DFT results

r2SCAN+rVV10 with independent particles and HSE06's gap, where absorption reaches 1 per μm gives Lu₃O₃SCl (space group R3̄m) (gap: HSE06, wavelength: 589, thickness: 500) (remark: 0.59 eV above the gap) a photon energy at which absorption reaches 1 per μm of 4.94 eV.
r2SCAN+rVV10 with independent particles and HSE06's gap, where absorption reaches 1 per μm predicts that OsSi₄P₄ (space group P1) (gap: HSE06, wavelength: 589, thickness: 500) (remark: by direct transitions alone, 0.62 eV above the indirect gap) has a photon energy at which absorption reaches 1 per μm of 2.71 eV.
r2SCAN with independent particles and HSE06's gap, where absorption reaches 1 per μm predicts that CsAlSiO₄ (space group P31c) (gap: HSE06, wavelength: 589, thickness: 500) has a photon energy at which absorption reaches 1 per μm of 7.99 eV.
r2SCAN with independent particles and HSE06's gap, where absorption reaches 1 per μm predicts that LiZnVO₄ (space group R3) (gap: HSE06, wavelength: 589, thickness: 500) (remark: by direct transitions alone, 0.06 eV above the indirect gap) has a photon energy at which absorption reaches 1 per μm of 5.09 eV.